Calculated properties

HSE06+BSE gives a nanosheet of monoclinic HgPH$_3$ [P2$_1$/m] (1 monolayer) a binding energy of the first direct exciton of 1.243 eV and a first bright exciton energy E$_X$ of 2.122 eV.
HSE06+BSE gives orthorhombic SrHfO$_3$ [Ima2] a binding energy of the first direct exciton of 0.642 eV, a first bright exciton energy E$_X$ of 4.332 eV and a refractive index n at 589 nm with electron-hole interaction of 1.969.
HSE06+BSE gives Ba2YTaO6 [I4/m] a binding energy of the first direct exciton of 0.626 eV and a refractive index n at 589 nm with electron-hole interaction of 2.197.
HSE06+BSE predicts that tetragonal BeP$_2$ (001) [P4$_1$2$_1$2] (4.2 Å thin film) has a binding energy of the first direct exciton of 1.002 eV and a first bright exciton energy E$_X$ of 1.517 eV.
HSE06+BSE predicts that corundum-type Mg$_4$Ta$_2$O$_9$ has a binding energy of the first direct exciton of 1.055 eV, a first bright exciton energy E$_X$ of 5.115 eV and a refractive index n at 589 nm with electron-hole interaction of 1.998.
HSE06+BSE predicts that a sheet of MgTe [R-3m] (2 layers) has a binding energy of the first direct exciton of 0.498 eV and a first bright exciton energy E$_X$ of 3.067 eV.
HSE06+BSE gives monoclinic KAuS$_3$ (001) [C2/c] (3.4 Å thin film) a binding energy of the first direct exciton of 2.319 eV and a first bright exciton energy E$_X$ of 1.619 eV.
HSE06+BSE gives scheelite-type ZrGeO$_4$ a binding energy of the first direct exciton of 0.499 eV, a first bright exciton energy E$_X$ of 5.452 eV and a refractive index n at 589 nm with electron-hole interaction of 2.189.